Task: estimate the ωB97M-V//ωB97X-D3(BJ) result for gaseous GaCl3(CO) (name: carbonyltrichlorogallium).
Answer: C 2p contribution to the orbital occupied by the extra electron at the optimized anion geometry 48 %, O 2p contribution to the orbital occupied by the extra electron at the optimized anion geometry 24 %, Cl 3p contribution to the orbital occupied by the extra electron at the optimized anion geometry 12 %, Ga 4s contribution to the orbital occupied by the extra electron at the optimized anion geometry 6 %, proportion of the added electron's orbital lying outside the occupied shells of the free atoms at the optimized anion geometry 6 % and RMS radius of the excess-electron orbital in the relaxed anion 1.8 Å

Task: estimate the r²SCAN + Landauer transport result for the Co-doped Σ7 (321)[-111] symmetric tilt grain boundary of bcc W (substitutional at W site, 2.66 solute atoms/nm²) (remark: this method missed its lab check on pure metals' clean boundaries; the functionals differ widely on the added resistance; what a magnetic solute adds depends strongly on the functional; the functionals differ on the solute's moment; may not be converged).
Answer: spin-up specific resistance 2.73 fΩ m² and spin-down specific resistance 2.22 fΩ m²

Task: estimate the HSE06 result for an Au_{Si} center in silicon (most stable geometry for each charge state) (remark: the spin is unsure).
Answer: lowest diagonal component of the elastic dipole tensor in its principal axes, for charge state +1 and a Fermi level at the valence band edge (positive if it swells the crystal) -3.3 eV, middle eigenvalue of the elastic dipole tensor, charge state +1, EF at the valence band maximum (positive for lattice expansion) -3.3 eV and elastic dipole tensor, max. principal value (q = +1, EF at VBM, > 0 for expansion) 11.2 eV

Q: What does r²SCAN+rVV10 give for the reaction HfCl3* → HfCl2* + Cl* (further dissociation; following HfCl4 → HfCl3* + Cl*; the grafted Hf is bonded to one N of the surface) on pristine TiN(100) surface (1.16 nm² surface cell) (remark: not checked against measurements; its electronic state is in doubt)?
A: The energy of reaction is 0.89 eV and the reaction energy to the product, at the best site found is 0.72 eV.